Computed values

## orthorhombic C$_3$H$_3$F$_3$NNaO$_3$S [#62]
r2SCAN+rVV10 results
field gradient Vzz (Na): 0.95 ×10²¹ V/m²
field gradient's asymmetry (Na): 0.55
quadrupole coupling size (Na): 2.39 MHz
highest NQR line (Na): 1.25 MHz
field gradient Vzz (N): -6.96 ×10²¹ V/m²
field gradient's asymmetry (N): 0.06

## tetragonal Ta$_3$WMn$_2$ [#123]
r2SCAN results
plasma frequency: 4.93 eV
rms Fermi velocity: 4.37 ×10⁵ m/s
resistivity times mean free path: 10.8 ×10⁻¹⁶ Ω m²
lowest plasma frequency: 4.19 eV
highest plasma frequency: 5.26 eV
resistivity times mean free path along best axis: 9.59 ×10⁻¹⁶ Ω m²